First-principles data

an adatom of Ti on free-standing monolayer 1T-ZrSe2 was studied in hybrid DFT (HSE06) (remark: a charge is only barely stable; such values missed their lab check), where its (-/0) level relative to the valence band maximum equals 1.17 eV, its (-/0) level's depth below the conduction band minimum equals 0.04 eV, its Fermi-level position of the 0/-1 charge-state transition, with the vacuum level as zero equals -5.01 eV, its (2-/-) level relative to the valence band maximum equals 1.42 eV, its (2-/-) level's depth below the conduction band minimum equals -0.21 eV and its Fermi-level position of the -1/-2 charge-state transition, with the vacuum level as zero equals -4.76 eV.
the reaction AlCpI2* → AlCpI* + I* on Al-terminated Al3Ti(110) was studied in r2SCAN+rVV10//rev-vdW-DF2 (remark: the same calculation in rev-vdW-DF2 missed its lab check; no saddle was found on the path; the top lies below the separated reactants or products), where its top of the proposed energy profile, referenced to the adsorbed reactant equals 0.00 eV and its peak energy of the proposed reaction pathway with respect to the gaseous reactant equals -2.35 eV.
The jump of one solute Al atom into a neighboring Au vacancy in cubic gold (Au) (space group Fm-3m) (2.92 Å jump with fractional vector 0, 0.5, 0.5) was studied in r2SCAN + a wind-force scattering model (remark: this method missed its lab check), where its electromigration wind-force coefficient K, Z*_wind × ρ, with j parallel to the jump vector (negative = force in the direction of electron flow) equals -131 uOhm cm.
The reaction HfCp(NMe2)3 → C11H22HfN3* + H* (by C-H scission; HfCp(NMe2)3 = (cyclopentadienyl)tris(dimethylamido)hafnium) at a full inhibitor layer of diethyl sulfide (bound by Et2S → C4H9S* + ½ H2; 2.7 per nm²) on Cu(111) (clean surface) (1.48 nm² cell, gas at 10 Pa) was studied in transition-state theory on r2SCAN+rVV10 (remark: not checked against measurements; a product has no bond to the surface, and might desorb; an unconfirmed saddle; with estimated vibrations), where its log k_b (base 10, backward reaction, s⁻¹) at 250 °C equals 12.1.
the gas-phase dissociative ionization e⁻ + GeH3(OH) → GeH2(OH) + H⁺ + 2 e⁻ was studied in CCSD(T)//ωB97X-D3(BJ) (remark: not checked against measurements), where its E_th (thermochemical, 0 K) equals 17.16 eV.
the reaction NiCp(NO)* → Ni(NO)* + (Cp)* on Ni-terminated δ-Ni2Si(100) (axes b < a < c) was studied in harmonic transition-state theory on RPBE//rev-vdW-DF2, where its log10(k_f/s⁻¹) at 200 °C equals 2.5, its log10(k_f/s⁻¹) at 300 °C equals 4.4, its log10(k_f/s⁻¹) at 400 °C equals 5.7, its base-10 logarithm of the per-site reverse rate constant in s⁻¹ at 300 °C and unit coverages equals 3.2 and its log10 of the reactive sticking coefficient at 300 °C equals -1.6.
Hf(NEtMe)4 adsorbed on Ru(0001), with a full layer of H in fcc hollows (coverage 0.63 per nm², reacted: HfC12H33N4 (with H from the surface, unbound)) was studied in vdW-DF2 (remark: not checked against measurements; other products may be lower), where its reactive adsorption energy from the gas (negative if exothermic) equals -1.29 eV.
wurtzite GaN with Sc on 25% of the cation sites, with the dopants confined to every second basal plane (stress-free, Ga36Sc12N48 cell) was studied in r2SCAN+rVV10, where its Bader charge of Ga (average) equals 1.65 e, its Bader charge of Sc (average) equals 1.89 e and its Bader charge of N (average) equals -1.71 e.